formula, space group, case, functional, remark, top optical phonon [cm⁻¹]
CaBi2SnO6, R3, -, DFT (r2SCAN), without LO-TO splitting, 622
ordered Ga₀.₇₅Al₀.₂₅N, #160, -1.6% [112̄0] uniaxial strain, DFT (r2SCAN), without LO-TO splitting, 790
AgPbSb, #216, -, DFT (r2SCAN), without LO-TO splitting, 98
Ag5Sn, P-62m, -1% biaxial strain in the (0001) plane, PET-OMat-S (machine-learned potential), without LO-TO splitting, 141
Al₂S₃, #44, -, DFT (PBEsol), without LO-TO splitting, 496
BeHg₃S₂Se₂, #42, +1% (001) biaxial strain, hybrid DFT (HSE06), without LO-TO splitting, 515
NbNi, #123, -, DFT (PBEsol), without LO-TO splitting, 241
ordered Mo₀.₅W₀.₅Ge₂, #65, 6 GPa, DFT (r2SCAN), without LO-TO splitting, 281